When MnLa3LiO7 (P2_1/m, No. 11) is calculated with r2SCAN, the largest atom-resolved magnetic moment is 2.39 Bohr magnetons, the saturation magnetization is 0.00 T and the energetic preference for ferromagnetism over the lowest-lying alternative ordering is -7 meV per magnetic atom.

We ran r2SCAN on RuMnGe (C2/m, No. 12) and found that its largest atom-resolved magnetic moment is 3.65 Bohr magnetons, its saturation magnetization is 0.09 T, its magnitude of the spin polarisation of the Fermi-level density of states is 23 % and its energetic preference for ferromagnetism over the lowest-lying alternative ordering is -26 meV per magnetic atom.